DFT results

rhombohedral Mg3IrO6 (magnesium iridium oxide) (R-3) / Meep, on r2SCAN with the gap of HSE06 / polarization extinction ratio (PER) of the wire grid at 248 nm: 2.1 dB / pass-axis transmittance of the wire grid at 248 nm: 67 %
trigonal Mn4Ta2O9 (manganese tantalum oxide) (P-3c1) / Meep, on r2SCAN with the gap of HSE06 / polarization extinction ratio (PER) of the wire grid at 248 nm: 17.8 dB / pass-axis transmittance of the wire grid at 248 nm: 56 %
Ca2NiAlO5 (Ima2) / Meep, on r2SCAN / polarization extinction ratio (PER) of the wire grid at 248 nm: 5.1 dB / pass-axis transmittance of the wire grid at 248 nm: 74 %
NiTeO4 (P21/c) / Meep, on r2SCAN+U with the gap of HSE06 / polarization extinction ratio (PER) of the wire grid at 248 nm: 10.4 dB / pass-axis transmittance of the wire grid at 248 nm: 67 %
hexagonal Fe6Ge2B (P-62m) / Meep, on r2SCAN / polarization extinction ratio (PER) of the wire grid at 248 nm: 33.8 dB / pass-axis transmittance of the wire grid at 248 nm: 44 %
monoclinic Ba2Ti6O13 (barium titanium oxide) (C2/m) / Meep, on r2SCAN+U with the gap of HSE06 / polarization extinction ratio (PER) of the wire grid at 248 nm: 15.5 dB / pass-axis transmittance of the wire grid at 248 nm: 58 %
monoclinic Sr8V6O19 (strontium vanadium oxide) (C2) / Meep, on r2SCAN+U with the gap of HSE06 / polarization extinction ratio (PER) of the wire grid at 248 nm: 15.4 dB / pass-axis transmittance of the wire grid at 248 nm: 60 %
MgV2O6 (P-1) / Meep, on r2SCAN with the gap of HSE06 / polarization extinction ratio (PER) of the wire grid at 248 nm: 21.9 dB / pass-axis transmittance of the wire grid at 248 nm: 47 %
α-manganese molybdate, gap: HSE06, wavelength: 248, period: 100, width: 30, height: 150 / Meep, on r2SCAN+U with the gap of HSE06 / polarization extinction ratio (PER) of the wire grid at 248 nm: 3.2 dB / pass-axis transmittance of the wire grid at 248 nm: 89 %
tetragonal copper indium telluride (CuInTe2) (I-42d) / Meep, on r2SCAN+rVV10 with the gap of HSE06 / polarization extinction ratio (PER) of the wire grid at 248 nm: 41.4 dB / pass-axis transmittance of the wire grid at 248 nm: 40 %
monoclinic Fe4Ti2O9 (iron titanium oxide) (Cc) / Meep, on r2SCAN+U with the gap of HSE06 / polarization extinction ratio (PER) of the wire grid at 248 nm: 25.5 dB / pass-axis transmittance of the wire grid at 248 nm: 49 %
trigonal Hf2NbC3 (hafnium niobium carbide) (P-3m1), gap: HSE06, wavelength: 248, period: 100, width: 30, height: 150 / an index that was given by hand (remark: with an index that was given by hand) / polarization extinction ratio (PER) of the wire grid at 248 nm: 41.7 dB / pass-axis transmittance of the wire grid at 248 nm: 39 % / n_film(248 nm): 3.13 / film extinction coefficient at 248 nm: 2.19
tetragonal Mn2Pt9Sb (manganese platinum antimonide) (P4/mmm), gap: HSE06, wavelength: 248, period: 100, width: 30, height: 150 / Meep, on r2SCAN / polarization extinction ratio (PER) of the wire grid at 248 nm: 22.3 dB / pass-axis transmittance of the wire grid at 248 nm: 46 %
Rb2CoF4 (I4/mmm) / Meep, on r2SCAN with the gap of HSE06 / polarization extinction ratio (PER) of the wire grid at 248 nm: -0.1 dB / pass-axis transmittance of the wire grid at 248 nm: 98 %
trigonal GeSiTe3 (P-31m) / Meep, on r2SCAN+rVV10 / polarization extinction ratio (PER) of the wire grid at 248 nm: 30.0 dB / pass-axis transmittance of the wire grid at 248 nm: 50 %
hexagonal Ti3Ir2In3 intermetallic (P-62m) / Meep, on r2SCAN / polarization extinction ratio (PER) of the wire grid at 248 nm: 29.1 dB / pass-axis transmittance of the wire grid at 248 nm: 54 %